Calculated properties

An ordered monolayer of C6H6O (R-OH → RO* + ½ H2, R = phenyl) on pristine Cu(100) (Γ = 3.94 molecules nm⁻², 2/cell) was studied in rev-vdW-DF2 (remark: not checked against measurements), where its per-molecule reaction energy ΔEr (from the uncoated surface and gaseous reactant, ΔEr < 0 favorable) equals -0.81 eV, its reaction energy per unit area relative to the uncoated surface and gas-phase molecules (negative = favorable) equals -3.2 eV/nm² and its WF of the uncoated surface equals 4.82 eV.
C on Si's site next to P on Si's site in 4H-SiC (space group P63mc) (4H polytype, charge 0, spin 1/2, on the quasi-cubic site of Si and the quasi-cubic site of Si, about C1 symmetry, nucleus: Si with 4 C at 1.88 to 1.93 Å, 3.03 Å from the atom with the most spin) was studied in PBEsol on HSE06 geometries (remark: this charge is never the stable one; the isotropic part lacks core polarization), where its A_iso(²⁹Si) equals -26.2 MHz and its anisotropic ²⁹Si hyperfine constant b (A∥ = a + 2b) equals -1.44 MHz.
Within rev-vdW-DF2, the band of the torsion of OH bonded to Si (one mode per cell) at the reacting site before the step O-HfBr3* + H2S → O-HfBr2(SH)* + HBr (earlier: HfBr4 binds at O-H and loses Br as HBr) on (101)-oriented alpha-cristobalite SiO₂ with 4.9 Q3 Si-OH surface sites per nm² (in-plane cell area of 1.6 nm²) (remark: not checked against measurements) is found to have an IR intensity per cell with the field normal to the surface of 0.6 km/mol.
Within r2SCAN with HSE06 band edges, interstitial palladium in wurtzite BeO (at the chemical-potential limit giving the lowest formation energy, Δμ(Pd) = 0 eV (elemental reference)) (remark: a lower state may be missing; an unsure finite-size correction; not checked against measurements) is found to have a defect formation energy at the valence band maximum (q = +4) of 1.12 eV, a defect formation energy at the valence band maximum (q = +3) of 2.28 eV, a defect formation energy at the valence band maximum (q = +2) of 3.93 eV, a defect formation energy at the valence band maximum (q = -3) of 35.31 eV and a defect formation energy at the valence band maximum (q = -4) of 44.28 eV.
Within r2SCAN+rVV10//rev-vdW-DF2, the surface reaction Hf(NH₃)I₂_ads → Hf(NH₂)I₂_ads + H_ads on HfN(100), Hf/N termination (remark: the same calculation in rev-vdW-DF2 missed its lab check; the barrier may be too low, as DFT didn't follow the whole path) is found to have an ETS − EIS, with the adsorbed reactant as initial state of 0.65 eV.
Within transition-state theory on HSE06-D3(BJ)//r2SCAN+rVV10 with a CCSD(T) cluster correction, the etch step (*N)2(*NH)Si(CH3) + HF(g) → (*N)2(*NH)SiF + CH4(g) (HF replacing CH3) on β-Si₃N₄(0001) with NH₂ and NH coverages of 6.0 and 6.0 nm⁻² (simulation cell of 1.50 nm²) (remark: r2SCAN+rVV10 missed its lab check on barriers; a higher saddle may lie on the way) is found to have a log10 of the forward rate per vacant site (s⁻¹) from the gas at a reactant partial pressure of 1 Torr and 250 °C of -13.7, a log10 of the forward rate per vacant site (s⁻¹) from the gas at a reactant partial pressure of 1 Torr and 600 °C of -6.9, a log10 of the rate constant in s⁻¹ for reaction from the adsorbed state at 25 °C of -28.0, a log10 of the rate constant in s⁻¹ for reaction from the adsorbed state at 250 °C of -10.2 and a log10 of the rate constant in s⁻¹ for reaction from the adsorbed state at 600 °C of -0.7.
the gas-phase formation of Ti(CH₃CH₂O)F₃ and HF from TiF₄ and CH₃CH₂OH by protonolysis was studied in r2SCAN-D4//ωB97X-D3(BJ) (remark: the same calculation in ωB97M-V missed its lab check on transition metals' reaction enthalpies), where its enthalpy of reaction at 298 K equals 21.0 kJ/mol.
the reaction CF2* → CF* + F* on Mo(110) was studied in harmonic transition-state theory on r2SCAN+rVV10//rev-vdW-DF2 (remark: the same calculation in rev-vdW-DF2 missed its lab check on barriers; no saddle, as the path falls straight to the products), where its log10 of the rate constant of the forward reaction in s⁻¹ at 200 °C equals 12.3, its log10 of the rate constant of the forward reaction in s⁻¹ at 300 °C equals 12.3, its log10 of the rate constant of the forward reaction in s⁻¹ at 400 °C equals 12.4 and its lg(k_rev/s⁻¹) at 300 °C, site-normalised, unit coverages equals -9.6.
the reaction H2* + Cl* → HCl* + H* on Al-terminated D023-ZrAl3(110) was studied in rev-vdW-DF2 (remark: DFT didn't follow the whole path), where its H···H distance in the TS, breaking bond equals 1.24 Å, its TS H···Cl distance (bond formation) equals 1.44 Å, its absolute value of the transition-state imaginary frequency, frozen slab equals 268 cm⁻¹, its transition-state net Bader charge of the adsorbate equals -0.84 e and its ZPE difference between transition state and initial state equals -0.03 eV.
Within TASK, an O vacancy near the interface of amorphous Al2O3 on SnO(001) (2.6 Å into the amorphous Al2O3 from interface 2, at a site bonded to 3 Al) (remark: one site in one model; shallow levels aren't counted) is found to have a stable charge state for EF from EV to EC in SnO of 0.00 e.
The etch step (*Si)2(*SiF)SiF + CF2(g) → (*Si)(*SiF)SiF-CF2-*Si (CF2 inserting into the Si-Si back bond) on Si(100)-(2×1), with one F on each dimer atom (1.18 nm² cell) was studied in HSE06-D3(BJ)//r2SCAN+rVV10 (remark: r2SCAN+rVV10 missed its lab check on barriers; a barrierless path may exist; a lower path may exist), where its barrier height ΔE‡ above the adsorbed pre-reaction complex equals 0.39 eV, its TS energy relative to isolated reactants equals 0.15 eV, its activation energy of the reverse reaction equals 1.79 eV and its overall barrier height (largest energy of any state relative to any preceding state) equals 0.39 eV.
An O atom (neighbours Ga at 1.85 Å (which has 4 O), Zn at 2.06 Å (3 O), In at 2.12 Å (5 O), Zn at 2.16 Å (4 O); 2.47 Å from the defect) at an O vacancy (charge 0; the missing O was bonded to 1 Ga and 2 Zn; nearest metals Ga at 1.4 Å, Zn at 1.5 Å, Zn at 2.1 Å, Zn at 3.1 Å and In at 3.5 Å) in amorphous 2:1:3 indium-gallium-zinc oxide was studied in LAK ΔSCF on r2SCAN geometries (remark: not checked against measurements; a learned potential made the glass), where its core-electron binding energy shift ΔCEBE of O 1s from the O mean in the defect-free film equals 0.16 eV.
A vanadium dopant on a tin site in tetragonal rutile O₂Sn (net magnetization 0 μB (q = +1), 1 μB (q = 0)) was studied in DD-r2SCAN (remark: such values missed their lab check), where its E_rel (q = +1, from the q = 0 geometry) equals 0.91 eV, its Huang-Rhys parameter for charge state +1, from the relaxed geometry of charge state 0 equals 24, its effective phonon energy ħΩ in charge state +1, along the +1/0 configuration coordinate equals 31 meV, its E_rel (q = 0, from the q = +1 geometry) equals 1.24 eV, its Huang-Rhys parameter for charge state 0, from the relaxed geometry of charge state +1 equals 35 and its effective phonon energy ħΩ in charge state 0, along the +1/0 configuration coordinate equals 31 meV.
a single V adatom at a close-packed step of V(110) was studied in transition-state theory on r2SCAN+rVV10 with PBEsol's prefactor (remark: this method missed its lab check on barriers; functionals disagree on its spin; the prefactor is assumed, and may be tenfold off), where its step-edge exchange rate per path for adatom descent at 25 °C equals 52000 s⁻¹, its step-edge exchange rate per path for adatom descent at 100 °C equals 1.8e+06 s⁻¹, its step-edge exchange rate per path for adatom descent at 250 °C equals 1e+08 s⁻¹ and its step-edge exchange rate per path for adatom descent at 400 °C equals 9.7e+08 s⁻¹.
An In atom (with a share of the trapped electrons; neighbours O at 2.06, 2.28, 2.43 and 2.48 Å; nearest metal Ga at 2.70 Å; 1.53 Å from the defect) at an O vacancy (charge 0; the missing O was bonded to 1 In and 2 Ga; nearest metals Ga at 1.5 Å, In at 1.5 Å, Ga at 2.5 Å, Ga at 3.3 Å and In at 3.4 Å) in a-In-Ga-O (cation ratio In:Ga = 1:2) was studied in LAK ΔSCF on r2SCAN geometries (remark: not checked against measurements; a learned potential made the glass), where its core-electron binding energy shift ΔCEBE of In 3d from the In mean in the defect-free film equals -0.13 eV.
A Si atom (bonded to 4 C at 1.88 to 1.91 Å; 4.5 Å from the defect's centre; 6.8 Å into the 4H-SiC from the interface) at interstitial H (charge +1; 4.8 Å into the 4H-SiC from the interface) in a stack of nitrided SiO2 on 4H-SiC(11-20) was studied in HSE06 (remark: one small model of the interface), where its Si IAO charge (ground state) equals 1.05 e.
bond scission in Co(CH₂CHCH₂)(CO)₃* to give Co(CO)₃* and CH₂CHCH₂* on Si-terminated CoSi₂(111) with a pre-existing Co adlayer of 6.1 atoms per nm² (in-plane cell area 1.49 nm²) was studied in rev-vdW-DF2 (remark: this method missed its lab check on clean surfaces' barriers; a bond is so stretched that an adsorbate may be little more than its pieces; the barrier may be far too high, as the path may not begin at the reactant's lowest pose; a lower path, on which other bonds change too, may exist; only an estimate, as no saddle converged), where its ETS − EIS, with the adsorbed reactant as initial state equals 1.00 eV.
A zinc dopant on a boron site in cubic BN (charge 0, spin 1/2, about C3v symmetry, nucleus: B with 4 N at 1.53 to 1.57 Å, 1.53 Å from the atom with the most spin, mean of 3 alike) was studied in HSE06 (remark: in a test radical the isotropic part was over 25% off the all-electron value), where its boron-11 hyperfine tensor eigenvalue closest to zero equals -12.8 MHz, its principal ¹¹B hyperfine coupling constant with the second-largest absolute value equals -16.5 MHz, its largest-magnitude principal value of the ¹¹B hyperfine tensor equals -18.4 MHz and its part of the ¹¹B hyperfine constant a_iso due to core-electron spin polarization equals 1.18 MHz.
An ordered monolayer of the amine C12H27N (R-NH2 → RNH2*, R = dodecyl) on bare MgO(100) (3.79 molecules per nm², 1 per cell) was studied in rev-vdW-DF2 (remark: this kind of calculation missed its lab check; such changes were mostly too negative), where its ΔΦ (vacuum level shift, no band bending) equals -1.32 eV.
Within r2SCAN, interstitial H near the interface of amorphous Al2O3 on bixbyite In2O3(001) (2.3 Å into the bixbyite In2O3 from interface 1, bonded to 1 O at charge +1, bonded to 2 In at charge -1, Fermi level at the VBM of bixbyite In2O3, against H2 molecules) (remark: one site in one model; not checked against measurements) is found to have a defect formation energy E_f for q = +1 of -1.91 eV and a defect formation energy E_f for q = 0 of 2.47 eV.
The recoil ejection of F from the surface of initially bare diamond(100), with symmetric dimers (2×1), then modified (added F: 2.0 per nm²) (single trajectory, topmost F bonded to 1 surface C atom and given 5.804 eV of kinetic energy along the outward normal, 1.01 nm² supercell, T = 0 K) was studied in r2SCAN molecular dynamics, where its potential energy change ΔV at 7.44 fs along the trajectory equals 1.72 eV, its potential energy change ΔV at 17.06 fs along the trajectory equals 3.52 eV, its potential energy change ΔV at 30.3 fs along the trajectory equals 4.41 eV and its potential energy change ΔV at 45.85 fs along the trajectory equals 4.57 eV.
Within r2SCAN, an O atom (bonded to 2 Ga; to 2 Ga and 1 Zn without the defect; 1.48 Å from the defect) at interstitial H (charge -1; as a hydroxyl; nearest metals Zn at 2.5 Å, Ga at 2.5 Å, Ga at 2.6 Å, Ga at 2.6 Å and Ga at 2.8 Å) in a-Ga-Zn-O (cation ratio Ga:Zn = 5:1) (remark: such values missed their lab check; a learned potential made the glass; metals trap two of the electrons) is found to have a C_Q(¹⁷O) of -5.26 MHz and an electric field gradient asymmetry parameter of 0.21.
An O atom (neighbours Zn at 1.94 Å (which has 3 O), Zn at 2.10 Å (4 O), In at 2.11 Å (5 O), In at 2.12 Å (5 O); 3.13 Å from the defect) at an O vacancy holding one H (charge +1; as H on metal; the missing O was bonded to 3 In and 1 Zn; nearest metals In at 2.1 Å, In at 2.2 Å, Zn at 2.6 Å, In at 2.7 Å and Zn at 2.9 Å) in amorphous 3:1:1 indium-gallium-zinc oxide was studied in LAK ΔSCF on r2SCAN geometries (remark: not checked against measurements; a learned potential made the glass; without the cell's charged background, about 0.2 eV higher per unit of positive charge), where its core-electron binding energy shift ΔCEBE of O 1s from the O mean in the defect-free film equals 0.48 eV.
A pair made of interstitial hydrogen and a manganese dopant on a gallium site in GaN (net magnetization 4 μB (q = +1), 5 μB (q = 0)) was studied in HSE06, where its charge-state transition level (+1/0) referenced to the VBM equals 1.10 eV and its charge-state transition level (+1/0) under the CBM equals 2.12 eV.
Within r2SCAN+rVV10, antipolar orthorhombic ZrO₂ (space group Pbca) in which niobium substitutes for 6.25% of the cations and nitrogen for 3.12% of the anions (zero pressure, one Zr₃₀Nb₂O₆₂N₂ SQS) is found to have a V/N_cation of 33.51 Å3.
Within HSE06 ΔSCF on r2SCAN+rVV10 geometries, a surface Hf atom (bonded to 4 F and 4 O; 2.2 Å below the adsorbate-free surface's top heavy atom) beside intact adsorbed NH3 on fluorinated monoclinic HfO₂(1̄11) surface (18.3 F/nm²) (adsorption density 0.76 nm⁻²) (remark: its lab check passed, but had no case like this; the surface is metastable, as it has a lower form; its calibration, in a metal, may not carry over; a bond of the surface opens; less sure for a transition metal in a compound) is found to have a Hf 4f7/2 core ionization energy (relative to the vacuum level of the surface with no adsorbate, calibrated using one experimental peak) of 25.00 eV.
The band of the W-C stretch of CH bonded to two C and W (mixed with the skeletal bend at CH bonded to two C and W; skeletal bend at C bonded to two C, N and two W; the higher in wavenumber of 2 such; one mode per cell) at the reacting site after the step aniline → NHPh* + H* (aniline dissociates at a bond to H) on bare W(110) surface (in-plane cell area of 1.1 nm²) was studied in r2SCAN+rVV10 (remark: such values missed their lab check in r2SCAN+rVV10; the product may have lower forms), where its harmonic normal-mode frequency equals 543 cm⁻¹.
Within PBE0-D3(BJ)//ωB97X-D3(BJ), the gas-phase ion-pair formation e⁻ + Ni(CO)(PH3) → Ni(PH3)⁻ (as loosely held pieces) + CO⁺ + e⁻ (remark: not checked against measurements; the double hybrid and the other functionals disagree) is found to have a thermochemical threshold Eth(0 K) of 15.67 eV.
Within PBEsol, antipolar o-ZrO₂ (Pbca) with 6.25% Nd cation substitution compensated by 1.56% vacancies on the O sublattice (coherent with the (111) plane of the polar phase at -2% biaxial strain, in its own most stable orientation, one SQS supercell (Zr₃₀Nd₂O₆₃)) (remark: not checked against measurements) is found to have an energy referenced to the polar Pca21 film of -2.1 meV per formula unit.
An O vacancy holding one H (charge 0; as H on metal; the missing O was bonded to 1 In and 2 Ga; nearest metals Ga at 1.7 Å, In at 2.2 Å, Ga at 2.8 Å, Ga at 2.8 Å and Ga at 3.3 Å) in amorphous 1:3:2 indium-gallium-zinc oxide was studied in r2SCAN (remark: not checked against measurements; a learned potential made the glass; this form is never the stable one in HSE06), where its overall ESR hyperfine broadening from In, Ga and H nuclei (standard deviation σ) equals 139.5 mT, its standard deviation of the full EPR spectrum due to In, Ga and H hyperfine splittings excluding the largest-contributing nucleus equals 9.4 mT and its PR_spin (fraction of cell, ≈170 atoms) equals 0.025.
Cl trapped at a vacancy of Ru in RuTi (space group Pm-3m) (Cl next to 4 Ti and 1 Ru, including the vacancy's formation, Cl taken from Cl2 gas, removed Ru referred to the pure element) was studied in PBEsol on rescaled r2SCAN geometries (remark: not checked against measurements), where its E_sol (no ZPE) equals 2.86 eV and its heat of solution with the ZPE correction calculated in r2SCAN equals 2.89 eV.
The metal with the most spin at an O vacancy holding one H (charge 0; with one electron trapped on metals) in amorphous 1:3:6 indium-gallium-zinc oxide was studied in HSE06 on r2SCAN geometries (remark: not checked against measurements; a learned potential made the glass; the isotropic part lacks core polarization; such forms are almost never the stable ones; most sites may ionize in a larger cell), where its isotropic ⁶⁷Zn hyperfine coupling, mean over 8 sites where that is Zn equals 343 MHz, its lowest isotropic ⁶⁷Zn hyperfine coupling constant among 8 sites where that is Zn equals 262 MHz, its isotropic part of the ⁶⁷Zn hyperfine tensor, highest of 8 sites where that is Zn equals 474 MHz and its 1σ of the ⁶⁷Zn Fermi-contact hyperfine coupling across 8 sites where that is Zn equals 76 MHz.